Computed values

Task: estimate the rev-vdW-DF2//r2SCAN+rVV10 result for atomic H adsorbed on bare tetragonal SrTiO3(001), TiO2-ended (areal density of adsorbates: 0.83 nm⁻²) (remark: not checked against measurements; a self-trapped state could be lower; the gap nearly closes, so it's sensitive to the cell and method; the real surface's reconstruction is left out).
Answer: adsorption energy (negative if bound) -2.84 eV and adsorption energy (against half a free H2 molecule) -0.41 eV

Q: What does rev-vdW-DF2//r2SCAN+rVV10 give for OH adsorbed on bare rutile SnO2(110) (coverage 0.78 per nm², intact) (remark: not checked against measurements; depends on the slab's thickness)?
A: The adsorption energy (negative if bound) is -1.76 eV.